Calculated properties

Compound  Symmetry  Functional  Result
NiAg2Cu5  R3m, No. 160  SevenNet-l3i5 (machine-learned potential)  shear modulus (Hill average) 35.79 GPa; Young's modulus (Hill average) 98.23 GPa; elastic constant C11 204.1 GPa; elastic constant C12 116.0 GPa; elastic constant C13 84.26 GPa; elastic constant C33 183.7 GPa
Zr3Ni4Si4  Immm, No. 71  PET-OMat-S (machine-learned potential)  shear modulus (Hill average) 100.5 GPa; Young's modulus (Hill average) 250.9 GPa; highest zone-centre vibration of the computed cell 390.7 cm⁻¹; Poisson's ratio (Hill average) 0.248; longitudinal speed of sound in a polycrystal 6.782 km/s; transverse speed of sound in a polycrystal 3.923 km/s
SrAg2TeS  Cmcm, No. 63  PET-MAD-S 1.6+D3(BJ) (machine-learned potential)  shear modulus (Hill average) 14.85 GPa; Young's modulus (Hill average) 40.34 GPa; highest zone-centre vibration of the computed cell 221.7 cm⁻¹; Poisson's ratio (Hill average) 0.358; longitudinal speed of sound in a polycrystal 3.315 km/s; transverse speed of sound in a polycrystal 1.558 km/s
Mg2Hg4S2Te3Se  P1, No. 1  HSE  shear modulus (Hill average) 16.08 GPa; Young's modulus (Hill average) 43.15 GPa; energy of mixing from MgHg2STe2 and MgHg2SSe2 in the Cm structure -2.317 meV/atom; Poisson's ratio (Hill average) 0.341; longitudinal speed of sound in a polycrystal 3.249 km/s; transverse speed of sound in a polycrystal 1.595 km/s
ordered Mg0.75Zn0.25CN2  R-3m, No. 166  GGA-PBEsol  shear modulus (Hill average) 27.43 GPa; Young's modulus (Hill average) 75.80 GPa; elastic constant C11 148.2 GPa; elastic constant C12 51.60 GPa; elastic constant C13 66.48 GPa; elastic constant C33 387.9 GPa
ZrSHBr  R3m, No. 160  PET-OMat-S+D3(BJ) (machine-learned potential)  shear modulus (Hill average) 25.82 GPa; Young's modulus (Hill average) 64.89 GPa; elastic constant C11 164.2 GPa; elastic constant C12 46.71 GPa; elastic constant C13 6.45 GPa; elastic constant C33 44.93 GPa
LaScO3  R3c  r²SCAN  shear modulus (Hill average) 78.43 GPa; Young's modulus (Hill average) 197.1 GPa; Poisson's ratio (Hill average) 0.257; longitudinal speed of sound in a polycrystal 6.464 km/s; transverse speed of sound in a polycrystal 3.697 km/s; elastic Debye temperature 514.6 K
CsThS2F  P21/m, No. 11  GGA-PBEsol  shear modulus (Hill average) 10.41 GPa; Young's modulus (Hill average) 27.54 GPa; Poisson's ratio (Hill average) 0.322; longitudinal speed of sound in a polycrystal 2.861 km/s; transverse speed of sound in a polycrystal 1.466 km/s
Rh2Ni  P-3m1  MACE-MPA-0 (machine-learned potential)  shear modulus (Hill average) 122.6 GPa; Young's modulus (Hill average) 316.2 GPa; elastic constant C11 442.4 GPa; elastic constant C12 175.6 GPa; elastic constant C13 145.8 GPa; elastic constant C33 437.2 GPa
LiIn2BiSe2  I-4m2, No. 119  r²SCAN  shear modulus (Hill average) 15.22 GPa; Young's modulus (Hill average) 39.66 GPa; elastic constant C11 66.79 GPa; elastic constant C12 18.50 GPa; elastic constant C13 26.72 GPa; elastic constant C33 35.45 GPa
MgZrZnSn  P-1, No. 2  PET-MAD-S 1.6 (machine-learned potential)  shear modulus (Hill average) 43.82 GPa; Young's modulus (Hill average) 110.6 GPa; Poisson's ratio (Hill average) 0.262; longitudinal speed of sound in a polycrystal 4.644 km/s; transverse speed of sound in a polycrystal 2.637 km/s; elastic Debye temperature 323.0 K
In3P2Sb  Pmm2  PET-OMat-S (machine-learned potential)  shear modulus (Hill average) 25.82 GPa; Young's modulus (Hill average) 65.71 GPa; highest zone-centre vibration of the computed cell 299.8 cm⁻¹; Poisson's ratio (Hill average) 0.272; Vickers hardness (empirical estimate) 3.899 GPa; longitudinal speed of sound in a polycrystal 4.086 km/s
CuFeCoGe2  Pmma, No. 51  PET-OMat-S (machine-learned potential)  shear modulus (Hill average) 76.95 GPa; Young's modulus (Hill average) 196.9 GPa; Poisson's ratio (Hill average) 0.279; longitudinal speed of sound in a polycrystal 5.521 km/s; transverse speed of sound in a polycrystal 3.055 km/s; elastic Debye temperature 430.6 K
Cr4N  Fdd2, No. 43  PET-OMat-S (machine-learned potential)  shear modulus (Hill average) 39.91 GPa; Young's modulus (Hill average) 113.7 GPa; Poisson's ratio (Hill average) 0.424; longitudinal speed of sound in a polycrystal 6.550 km/s; transverse speed of sound in a polycrystal 2.380 km/s; elastic Debye temperature 367.9 K
La2Zn3Ga2  C2/m, No. 12  SevenNet-0 (machine-learned potential)  shear modulus (Hill average) 16.25 GPa; Young's modulus (Hill average) 44.74 GPa; Poisson's ratio (Hill average) 0.377; longitudinal speed of sound in a polycrystal 3.512 km/s; transverse speed of sound in a polycrystal 1.561 km/s; elastic Debye temperature 187.7 K
Co4Pd3Pt3Ni2  P1, No. 1  SevenNet-l3i5 (machine-learned potential)  shear modulus (Hill average) 64.62 GPa; Young's modulus (Hill average) 175.0 GPa; highest zone-centre vibration of the computed cell 282.2 cm⁻¹; Poisson's ratio (Hill average) 0.354; longitudinal speed of sound in a polycrystal 4.695 km/s; transverse speed of sound in a polycrystal 2.231 km/s